DFT results

Hg3ZnBa8As2P6 (space group P1, triclinic) by SevenNet-0 (machine-learned potential) (remark: doubtful: it relaxed to a cell whose proportions differ from the given one's by over 8%) => average volume per atom 32.5 Å^3/atom
Ti6P2O (space group C2/m) by MACE-MPA-0 (machine-learned potential) => average volume per atom 13.7 Å^3/atom
CuSbTe (space group Pnma) by HISS => average volume per atom 28.5 Å^3/atom
W3Se5Te (space group Cm) by r2SCAN+D3(BJ) => average volume per atom 21.5 Å^3/atom
ZnNiCoTi (space group I-4m2, tetragonal) by r2SCAN+rVV10 => average volume per atom 11.9 Å^3/atom
YbCs2Cl4 (space group I4/mmm, tetragonal) by GGA-PBEsol => average volume per atom 34.4 Å^3/atom
MgCd3Zn2Te6 (space group Cm) by GGA-PBEsol => average volume per atom 31.9 Å^3/atom
HgLi4Hf (space group C2/m, monoclinic) by r²SCAN => average volume per atom 18.7 Å^3/atom
Ti2IrGe2 (space group P4/mnc) by GGA-PBEsol => average volume per atom 15.0 Å^3/atom
Sr2TeBr2 (space group R-3m) by HSE06+D3 => average volume per atom 37.7 Å^3/atom
VCaRbI6 (space group P312, trigonal) by GGA-PBEsol => average volume per atom 43.8 Å^3/atom
CuAl2Ru2 (space group P4/m) by PET-OMat-S (machine-learned potential) => average volume per atom 13.5 Å^3/atom
TlAgS2 (space group C2/m, monoclinic) by PET-MAD-S 1.6 (machine-learned potential) => average volume per atom 20.8 Å^3/atom
SbAlTe3 (space group P2_1/m, monoclinic) by r²SCAN => average volume per atom 37.1 Å^3/atom
AlCuSrN (space group P4/nmm, tetragonal) by HSE => average volume per atom 17.4 Å^3/atom
Cu3Pt (space group P6_3/mmc, hexagonal) by MEAM (force field) => average volume per atom 12.7 Å^3/atom
CoMn (space group Pmma, orthorhombic) by r²SCAN => average volume per atom 10.1 Å^3/atom
Sn3CaSe4 (space group Pm-3m, cubic) by r²SCAN => average volume per atom 27.1 Å^3/atom
CuScSrSeTe2 (space group Cmcm, orthorhombic) by r²SCAN => average volume per atom 26.0 Å^3/atom
FeIr2Rh (space group I4/mmm) by r²SCAN => average volume per atom 13.7 Å^3/atom
Sn6InRh4 (space group I-42m, tetragonal) by GGA-PBEsol => average volume per atom 20.7 Å^3/atom
InSc2Cu3O6 (space group C2/m, monoclinic) by optPBE-vdW => average volume per atom 13.6 Å^3/atom
Cs2TlVSe4 (space group I-42m) by GGA-PBEsol => average volume per atom 34.0 Å^3/atom
Sn2Al2La (space group Fmmm, orthorhombic) by HSE => average volume per atom 25.1 Å^3/atom
Zn2Rh3Sr (space group P6/mmm, hexagonal) by PET-OMat-S (machine-learned potential) => average volume per atom 17.9 Å^3/atom
Ru3Co2 (space group P-3m1) by GGA-PBEsol => average volume per atom 12.2 Å^3/atom
Zr2HfCu6As6 (space group P-31m, trigonal) by PET-OMAD-S (machine-learned potential) => average volume per atom 16.7 Å^3/atom
Y3AuZn2 (space group P4/mmm) by LDA => average volume per atom 21.1 Å^3/atom
Cu2Ta3 (space group Fmmm, orthorhombic) by GGA-PBEsol (remark: doubtful: it relaxed to a cell whose proportions differ from the given one's by over 8%) => average volume per atom 15.3 Å^3/atom
ZrCa2O4 (space group Pbam, orthorhombic) by MACE-MPA-0 (machine-learned potential) => average volume per atom 13.7 Å^3/atom
Ni4Sr4SbAs3N2 (space group P1, triclinic) by MACE-MPA-0 (machine-learned potential) => average volume per atom 19.9 Å^3/atom
MoLi2NaO3F3 (space group R3, rhombohedral) by LDA => average volume per atom 10.6 Å^3/atom